Simulation summary

According to DFT-LDA, Cs2Pd4In3 (P-3m1) has a formation enthalpy of -0.36 eV atom⁻¹.
At the DFT (r2SCAN) level, Pb2CdUO6 (P21/c) shows a formation enthalpy of -2.09 eV atom⁻¹.